Calculated properties

According to r2SCAN meta-GGA, the (101) surface of Ba2Sn (Pnma) (ending in BaSn over Ba) has a surface energy of 0.57 J/m2. At the r2SCAN meta-GGA level, the (001) surface plane of tetragonal VNbO5 (P4/nmm) (top layer O, then Nb and 4 O) shows a surface energy of 0.34 J/m2. According to r2SCAN meta-GGA, the (101) surface plane of orthorhombic PdCoZnO4 (Imma) (top layer half a plane of Co, then Zn) has a surface energy of 1.30 J/m2. According to r2SCAN+rVV10, the (001) surface plane of tetragonal MgAg2SiTe4 (I-42m) (top layer half a plane of Ag, then 2 Te) has a surface energy of 0.35 J/m2. According to r2SCAN meta-GGA, the (114) surface of Ba3Zn4Ge4 (Immm) (ending in Ge over Ge and BaZn) has a surface energy of 0.69 J/m2. According to r2SCAN+rVV10, the (100) surface of In2GeSe4 (C2/m) (ending in half a plane of Ge over Se) has a surface energy of 0.28 J/m2. At the r2SCAN meta-GGA level, the (001) surface of Ca5Ga3 (I4/mcm) (ending in half a plane of Ga over 2 Ca) shows a surface energy of 0.65 J/m2. According to r2SCAN meta-GGA, the (001) surface plane of orthorhombic YGe (Pnma) (top layer Y, then Ge) has a surface energy of 1.07 J/m2. At the r2SCAN meta-GGA level, the (10-1) surface plane of monoclinic Ti2PbO6 (C2/m) (top layer O, then O and Ti) shows a surface energy of 0.84 J/m2. At the r2SCAN+rVV10 level, the (001) surface plane of tetragonal YTe2 (P4/nmm) (top layer half a plane of Te, then Y) shows a surface energy of 0.50 J/m2. At the r2SCAN meta-GGA level, the (001) surface plane of orthorhombic Zr3S (Cmcm) (top layer half a plane of ZrS, then Zr) shows a surface energy of 1.83 J/m2. At the r2SCAN meta-GGA level, the (100) surface of YAgSn2S4 (P2/m) (ending in half a plane of YSn over 2 S) shows a surface energy of 0.26 J/m2.